First-principles data

Compound, Space group, Case, Theory, Remark, Result
hydroxylated monoclinic ZrO2 (001) facet with 7.5 μ-OH groups per nm², -, "C atom (in C9H17N2Zr; bonded to 3 H and N; C-N 1.45 Å; one of 2 alike) of the adsorbed product of the step O-H* + ZrCp(NMe2)3 → O-Zr(C5H5)(NMe2)2* + HNMe2, surface coverage 0.93 nm⁻²", r²SCAN+rVV10, the product may have lower forms, length of the shortest carbon–hydrogen bond 1.08 Å; maximum bond distance r_max(C–H) 1.11 Å; perpendicular height above the outermost heavy atom of the adsorbate-free substrate 1.5 Å
clean GaP(110) slab, -, "etch step *PH + HBr(g) → Br (on 1 Ga) + *PH-H (HBr splitting its H-Br bond; once the site has reacted with 1 HBr), 1.25 nm² supercell", RPBE//r²SCAN+rVV10, not checked against measurements, energy of the product relative to the separated reactants -0.10 eV
h-BN, P6_3/mmc, "Be_B-C_B associate, at the measured lattice, charge -1, spin 1/2, about Cs symmetry, nucleus: C with 3 N at 1.36 to 1.42 Å, part of the defect and with the most spin", PBEsol on HSE06 geometries, -, ¹³C Fermi contact term a 38.6 MHz; anisotropic ¹³C HFC A_aniso (A∥ = A_iso + 2A_aniso) 50.2 MHz; Voronoi atomic spin population ρ 0.401 electrons
SiCl3CH3 adsorbed on the Co/Si-terminated CoSi2(110) surface, -, -, optB88-vdW//rev-vdW-DF2, the same calculation in rev-vdW-DF2 missed its lab check, "E_ads (negative if bound) -0.59 eV; E_f (vs. CH4(g), SiH4(g), HCl(g), H2(g)) -3.05 eV"
fragmentation SiH3SiH(a) → SiH3(a) + SiH(a) on (210)-oriented HfSi with silicon termination (axis convention b < c < a), -, -, optB88-vdW//rev-vdW-DF2, not checked against measurements; an adsorbate has partly split, energy of reaction with all species adsorbed separately 0.10 eV
non-polar orthorhombic (Pbcn) Hf0.5Zr0.5O2 with Ge on 3.12% of the cation sites and Ce on 3.12% of the cation sites, -, "stress-free, one quasi-random Hf15Zr15GeCeO64 cell", r²SCAN+rVV10, -, effective coordination number of Ge 5.9; mean bond length of germanium atoms 1.931 Å; effective coordination number of Hf 5.8; mean bond length of hafnium atoms 2.082 Å; effective coordination number of Zr 5.8; mean bond length of zirconium atoms 2.095 Å
the reaction Rh(acac)3* → Rh(CH3C(O)CHC(CH2)O)(acac)2* + H* on Rh(211) precovered with 0.6 CH3 per nm², -, "1.78 nm² cell, acac: acetylacetonate", harmonic transition-state theory on RPBE//rev-vdW-DF2, "may be too fast, as any rise to the separated fragments isn't counted", log10(k_f/s⁻¹) at 200 °C -0.4; log10(k_f/s⁻¹) at 300 °C 1.6; log10(k_f/s⁻¹) at 400 °C 3.1
wurtzite AlN, -, "Au_Al defect, spin state with total moment 3 μB for defect charge +1 and 2 μB for defect charge 0", DD-r²SCAN, -, trap level E_t − E_v (+/0) 1.67 eV; trap depth E_c − E_t (+/0) 4.98 eV
a-InGaO (In:Ga = 2:1), -, "O atom (bonded to 2 In and 2 Ga; 3.88 Å from the defect) at an O vacancy (charge 0; the missing O was bonded to 1 In and 2 Ga; nearest metals In at 1.8 Å, Ga at 1.8 Å, Ga at 2.7 Å, Ga at 3.0 Å and In at 3.6 Å)", r2SCAN, not checked against measurements; a learned potential made the glass; the structure isn't a minimum in HSE06; it may ionize in a larger cell; with the core hole its sign may differ, "O 1s binding energy shift in the initial-state approximation, relative to the O mean in the pristine film 0.18 eV; change in the atom's initial-state O 1s binding energy on introducing the defect -0.04 eV"
"wurtzite ZnO(10-10), hydroxylated with 3.0 nm⁻² terminal OH, 3.0 nm⁻² bridging OH and 3.0 nm⁻² H2O", -, "reaction O-H* + GaMe3 → O-GaMe2* + CH4 (first ligand exchange), 1.34 nm² supercell", ωB97M-V//r²SCAN+rVV10, not checked against measurements, "pre-reaction adsorption energy, negative when bound -1.01 eV; overall reaction energy, from separated reactants to separated products -2.10 eV; reaction energy excluding product desorption (separated reactants to adsorbed products) -2.34 eV; desorption energy of the gaseous product 0.24 eV"
gas-phase reaction of Al(CH3CH(CH3)O)(CH3)(OH) with H2O to form Al(CH3CH(CH3)O)(OH)2 and CH4, -, -, ωB97X-D3(BJ), -, Al–O internuclear separation for the new bond in the first-listed product 1.69 Å; Al–O Mayer bond order in the first product (new bond) 1.24; first product's Hirshfeld charge on aluminum 0.69 e; newly formed H–C bond distance in product 2 1.10 Å; Mayer bond order (MBO) of the newly formed H–C bond in the second product 1.00
V_O at the 180° (010) domain wall in orthorhombic Pca2_1 HfO2, -, "with the tetragonal pattern kept and the polar layers in register, at +1% biaxial strain across the polar axis, charge 0, defect at (0.25, 0.75, 0.25) of the non-polar parent's cell, 3-fold O site, one defect per 53 Å² of wall, wall moving with oxygen staying in its cation tetrahedron", PBEsol on r²SCAN+rVV10 geometries, not checked against measurements, "domain-wall step barrier through the defect, easier direction 0.161 eV; E_b (wall step through the defect, harder direction) 0.162 eV; overall migration barrier of the domain wall past the defect in the easier direction 0.351 eV; largest overall uphill energy for the domain wall to get past the defect, harder of the two directions 0.351 eV; domain-wall propagation barrier in the absence of the defect, at equal wall area 0.288 eV"
fluorinated α-Al2O3(0001) with 15.3 F/nm², -, "ligand transfer F* + BI3 → I* + BFI2, which hands I to a top Al atom (originally bonded to 3 O and 3 F), 1.37 nm² supercell", transition-state theory on ωB97M-V//r²SCAN+rVV10, r2SCAN+rVV10 missed its lab check on barriers; a surface atom is also pulled from its site, "log10 of the rate of passing over the activation barrier in s⁻¹ per available site, gas reactant at 1 Torr, 150 °C -27.8; log10 of the rate of passing over the activation barrier in s⁻¹ per available site, gas reactant at 1 Torr, 250 °C -22.3; log10 of the rate of passing over the activation barrier in s⁻¹ per available site, gas reactant at 1 Torr, 350 °C -18.6; common logarithm of the elementary-step rate constant in s⁻¹ at 150 °C, referenced to the adsorbed state -20.3; common logarithm of the elementary-step rate constant in s⁻¹ at 250 °C, referenced to the adsorbed state -13.9; common logarithm of the elementary-step rate constant in s⁻¹ at 350 °C, referenced to the adsorbed state -9.6"
bare bixbyite In2O3(111), -, "F atom (in F5W; bonded to W; F-W 1.88 Å) of reacted WF6 (split into F5W (on In and O) and F (on In)), coverage 0.56 per nm²", r²SCAN ΔSCF on r²SCAN+rVV10 geometries, "not checked against measurements; other products may be lower; less sure, as electrons probably drifted into a level that the hole pulls down", F 1s binding energy minus that of F bonded to W in gaseous WF6 -3.07 eV; final-state term of ΔBE(F 1s) vs. gas-phase WF6 (reference F bonded to W) -1.18 eV
oxidative addition reaction Co(CO)3 + CH4 → CoH(CH3)(CO)3 in the gas phase, -, -, ωB97X-D3(BJ), "a species has a lower, rearranged form", "ΔS_r(T = 298 K, P = 1 bar) -122.4 J/(mol K); zero-point energy correction to the reaction enthalpy -0.1 kJ mol⁻¹"
NiAl, Pm-3m, "randomly distributed Ta_Al substitutional defects, 11.8 per 100 lattice sites, i.e. 24% of the Al sublattice, ferromagnetic initialization", LDA on PBEsol geometries, -, Fermi-level DOS per atom 0.55 states/(eV atom)
extra Ca atom in phosphosilicate glass with one P to eight Si, -, "net charge +2, Fermi energy at midgap, cell average over ground-state sites", HSE06 on r²SCAN geometries, not checked against measurements; the glass is a bond-switching model, insertion energy relative to an isolated Ca atom -4.57 eV
gaseous SbMe2(NEt2), -, name: (diethylamido)dimethylantimony, G0W0@ωB97X-D3(BJ)//ωB97X-D3(BJ), not checked against measurements, "E_B of occupied level 20 (numbered from the HOMO, degenerate levels grouped) 24.1 eV; E_B of occupied level 21 (numbered from the HOMO, degenerate levels grouped) 27.2 eV"
a-InGaO (In:Ga = 1:5), -, "O atom (bonded to 1 In and 2 Ga at 1.79 to 2.34 Å), defect-free, melt-quenched sample 8", r2SCAN, such values missed their lab check; a learned potential made the glass, ¹⁷O NMR quadrupolar coupling parameter C_Q 5.32 MHz; electric-field-gradient (EFG) asymmetry η 0.60
a single Ti adatom on Ru(0001) under 3% of biaxial tension, -, -, transition-state theory on r²SCAN+rVV10, not checked against measurements, k_hop per path along the easiest direction (T = 25 °C) 1e+06 s⁻¹; k_hop per path along the easiest direction (T = 100 °C) 2.3e+07 s⁻¹; k_hop per path along the easiest direction (T = 250 °C) 7.8e+08 s⁻¹; k_hop per path along the easiest direction (T = 400 °C) 5.6e+09 s⁻¹
orthorhombic (Pca2_1) Hf0.5Zr0.5O2(001) ferroelectric capacitor with W(110) electrodes at zero bias, -, "8 cation layers thick, ordered alloy, bcc W strained to match the film, abrupt single-domain model, polarization referenced to cubic fluorite, top interface with all outermost cations replaced by Sc and 1/2 O removed per outermost cation, polarization pointing away from that interface", TASK on r²SCAN+rVV10 geometries, not checked against measurements, out-of-plane internal field E_int in the film (positive if parallel to the polarization) -2.0 MV/cm
uncovered (110) surface of TiO2 with the rutile structure, -, "ordered monolayer of the carboxylic acid C12H24O3 (R-COOH → RCOO* + H*, R = 11-hydroxyundecyl, H* on a surface anion)", r²SCAN+rVV10 on rev-vdW-DF2 geometries, "not checked against measurements; sensitive to the slab's thickness; a small difference, which magnifies errors; at one density or more, not every molecule is bonded to the surface; at one density or more, protons moved, so the layer isn't quite the equation's product", differential reaction energy per molecule from 3.49 to 5.23 molecules/nm² (negative = favorable) -1.9 eV
a-In–Ga–Zn–O with cation ratio In:Ga:Zn = 2:3:1, -, "Zn atom (with a share of the trapped electrons; neighbours O at 1.92, 1.93 and 1.98 Å; nearest metal Ga at 2.32 Å; 4.32 Å from the defect) at interstitial H (charge -1; as a hydroxyl; nearest metals In at 2.6 Å, Ga at 2.8 Å, In at 2.9 Å, Ga at 3.0 Å and In at 3.1 Å)", r2SCAN, "such values missed their lab check; a learned potential made the glass; metals trap two of the electrons, and in HSE06 such forms are almost never as stable as charge +1; includes a lasting rearrangement of the glass; the sign means little, as η is near 1", ⁶⁷Zn quadrupolar coupling constant C_Q 8.7 MHz; electric-field-gradient (EFG) asymmetry η 0.92
"SiO2(101) (α-cristobalite, 4.9 single silanols/nm²)", -, "band of the antisymmetric Mo-Cl stretch of Cl bonded to Mo (one mode per cell) at the reacting site after the step O-MoCl4* + H2S → O-MoCl3(SH)* + HCl (earlier: MoCl5 binds at O-H and loses Cl as HCl), 1.6 nm² surface cell", rev-vdW-DF2, "not checked against measurements; the product may have lower forms; less sure, as it couples to atoms that were held", infrared intensity per cell for polarization perpendicular to the surface 10 km/mol